DFT results

With r²SCAN, we obtain for Cr substituting for Si at the C-core basal-plane 30° Shockley partial in hexagonal SiC [#186] (4H polytype, Burgers vector 1/3⟨1-100⟩, line along ⟨11-20⟩, glide plane (0001), core structure: glide set, with its core atoms paired along the line, one defect per 12.3 Å of line) a distance from Cr to its nearest atom (at the core, charge -1) of 2.02 Å, a Löwdin charge of Cr (at the core, charge -1) of 1.06 e, a Hirshfeld moment of Cr (at the core, charge -1) of 2.73 μB, a distance of its best site from the core's centre (charge -1) of 1.4 Å and an excess Voronoi volume of its best site in the clean core (charge -1) of 11.6 %.